Simulation summary

Compound, System, Functional, Remark, Result
SiCl2F_ads → SiClF_ads + Cl_ads on silicon-terminated CoSi2(111), -, RPBE//rev-vdW-DF2, -, activation barrier from the adsorbed reactant 0.38 eV
the reaction CH3C(C)CH3* → CH3C(C)CH2* + H* on W(110), -, optB88-vdW//rev-vdW-DF2, the same calculation in rev-vdW-DF2 missed its lab check, activation barrier from the adsorbed reactant 0.57 eV
HCO* → CO* + H* on Al/Rh-terminated RhAl(110), -, RPBE//rev-vdW-DF2, -, activation barrier from the adsorbed reactant 0.70 eV
elementary step CH3O* + * → HCHO* + H* on Mo(111), -, RPBE//rev-vdW-DF2, -, activation barrier from the adsorbed reactant 0.81 eV
the reaction NH3* → NH2* + H* on Ru(0001) precovered with 11.8 O per nm², 1.02 nm² cell, r²SCAN+rVV10//rev-vdW-DF2, the same calculation in rev-vdW-DF2 missed its lab check on clean surfaces' barriers, "activation barrier from the adsorbed reactant 2.05 eV; reverse activation barrier from the separately adsorbed products 0.78 eV; energy of the transition state less that on the clean surface, both relative to the gas 0.27 eV"
SiCl2N(CH3)2_ads → SiClN(CH3)2_ads + Cl_ads on silicon-terminated Mo3Si(110), -, r²SCAN+rVV10//rev-vdW-DF2, the same calculation in rev-vdW-DF2 missed its lab check, activation barrier from the adsorbed reactant 0.49 eV
SiFI_ads → SiI_ads + F_ads on silicon-terminated NiSi2(111), -, rev-vdW-DF2, "this method missed its lab check; only an estimate, as no saddle converged", activation barrier from the adsorbed reactant 0.64 eV
elementary step Al(C2H5)F* → AlF* + C2H5* on Al-terminated γ-phase TiAl(110), -, r²SCAN+rVV10//rev-vdW-DF2, the same calculation in rev-vdW-DF2 missed its lab check; the slab's lower magnetic state isn't used; the top lies below the separated reactants or products, activation barrier from the adsorbed reactant 0.53 eV
CH3CC* → CH2CC* + H* on Ru/Si-terminated RuSi(110) with the CsCl structure, -, RPBE//rev-vdW-DF2, -, activation barrier from the adsorbed reactant 1.43 eV
the reaction Al(CH3CH(CH2)CH3)F2* → AlF2* + CH3CH(CH2)CH3* on Al/Ni-terminated NiAl(110), -, r²SCAN+rVV10//rev-vdW-DF2, the same calculation in rev-vdW-DF2 missed its lab check, activation barrier from the adsorbed reactant 0.92 eV; energy of the transition state relative to the gas-phase reactant -1.27 eV
reaction SiC* → C* + Si* on Si-terminated PtSi(011) (axes b < a < c), -, r²SCAN+rVV10//rev-vdW-DF2, the same calculation in rev-vdW-DF2 missed its lab check, activation barrier from the adsorbed reactant 1.26 eV
reaction Al(N(CH3)2)(hfac)* → Al(N(CH3)2)* + hfac* on Al-terminated θ-CuAl2(001), hfac: hexafluoroacetylacetonate, RPBE//rev-vdW-DF2, "the barrier may be too low, as DFT didn't follow the whole path; the barrier may be far too high, as the path may not begin at the reactant's lowest pose", activation barrier from the adsorbed reactant 1.38 eV
dissociation of adsorbed SiI3 into SiI2* and I* on Si-terminated t-WSi2(112) (tetragonal), -, optB88-vdW//rev-vdW-DF2, the same calculation in rev-vdW-DF2 missed its lab check, activation barrier from the adsorbed reactant 0.38 eV
the reaction C2H6* → 2 CH3* on Si-terminated hexagonal MoSi2(10-11), -, RPBE//rev-vdW-DF2, "only an estimate, as no saddle converged; the reactant is unbound in this method, so this means little", activation barrier from the adsorbed reactant 2.46 eV
CH* → C* + H* on Rh(111), -, rev-vdW-DF2, this method missed its lab check, activation barrier from the adsorbed reactant 1.03 eV
the reaction CH3N(CH2)CH3* → CH3N(CH2)CH2* + H* on Al/Sc-terminated Al3Sc(111), -, r²SCAN+rVV10//rev-vdW-DF2, the same calculation in rev-vdW-DF2 missed its lab check, activation barrier from the adsorbed reactant 1.36 eV
reaction Ta(N(CH3)2)(NH3)* → Ta(HN(CH3)2)(NH2)* on N-terminated ε-TaN(10-11), -, RPBE//rev-vdW-DF2, -, activation barrier from the adsorbed reactant 0.88 eV
the reaction CH2CHC* → CHCHC* + H* on Ni-terminated δ-Ni2Si(100) (axes b < a < c), -, RPBE//rev-vdW-DF2, -, activation barrier from the adsorbed reactant 1.00 eV
"SiClF* -> SiF* + Cl* on RhSi(011) with the MnP structure, Si-terminated, in the b < a < c setting", -, RPBE//rev-vdW-DF2, -, activation barrier from the adsorbed reactant 0.33 eV
CO dissociation (CO* → C* + O*) on Ir(111) with atomic carbon preadsorbed at 3.9 nm⁻², 1.03 nm² cell, r²SCAN+rVV10//rev-vdW-DF2, "the same calculation in rev-vdW-DF2 missed its lab check on clean surfaces' barriers; the barrier may be too high, as the path starts above the reactants' lowest state; the search may have missed a lower arrangement of the layer", "activation barrier from the adsorbed reactant 4.04 eV; reverse activation barrier from the separately adsorbed products 1.67 eV; energy of the transition state relative to the gas-phase reactant 1.77 eV; energy of the transition state less that on the clean surface, both relative to the gas 0.95 eV"
SiOC(CF3)(CHC(CF3)(O))* dissociation to Si* + hfac* on the (111) facet of copper, hfac: hexafluoroacetylacetonate, r²SCAN+rVV10//rev-vdW-DF2, "the same calculation in rev-vdW-DF2 missed its lab check; only an estimate, as no saddle converged", activation barrier from the adsorbed reactant 0.69 eV
elementary step *SiI3N(C(CH3)(NCH(CH3)2))(CH(CH3)2) → *SiI2N(C(CH3)(NCH(CH3)2))(CH(CH3)2) + *I on the Co/Si termination of CoSi(100), -, RPBE//rev-vdW-DF2, "an adsorbate has partly split; a lower, chelated state may have been missed; only an estimate, as no saddle converged", activation barrier from the adsorbed reactant 0.11 eV
elementary step cyclo[C(CH2CH3)CH2CH2CH2CH]* → cyclo[C(CH2CH3)CH2CH2CHCH]* + H* on the Ni/Si-terminated NiSi(111) surface, -, r²SCAN+rVV10//rev-vdW-DF2, the same calculation in rev-vdW-DF2 missed its lab check, activation barrier from the adsorbed reactant 1.28 eV; energy of the transition state relative to the gas-phase reactant -0.56 eV
formation of Al(CH3CH(CH3)O)* and Cl* from Al(CH3CH(CH3)O)Cl* on the Al-terminated (110) facet of Al3Ti, -, optB88-vdW//rev-vdW-DF2, the same calculation in rev-vdW-DF2 missed its lab check; the top lies below the separated reactants or products, activation barrier from the adsorbed reactant 0.91 eV
SiCl3F* dissociation into SiCl2F* and Cl* on the Si-terminated C49-TiSi2(021) surface (a < c < b), -, RPBE//rev-vdW-DF2, "the saddle is mainly another motion than the bond's breaking; the reactant is unbound in this method, so this means little", activation barrier from the adsorbed reactant 0.87 eV
Ti(HBr)(NH)Br3* → Ti(NH)Br3* + HBr* on N/Ti-terminated TiN(100), -, optB88-vdW//rev-vdW-DF2, the same calculation in rev-vdW-DF2 missed its lab check; freeing the products takes more than this barrier; a reactant or product has no intact minimum, activation barrier from the adsorbed reactant 0.10 eV
AlH(CH3)2I_ads → Al(CH3)2I_ads + H_ads on aluminum-terminated Al3Ta(110), -, r²SCAN+rVV10//rev-vdW-DF2, the same calculation in rev-vdW-DF2 missed its lab check; the saddle is mainly another motion than the bond's breaking, activation barrier from the adsorbed reactant 0.39 eV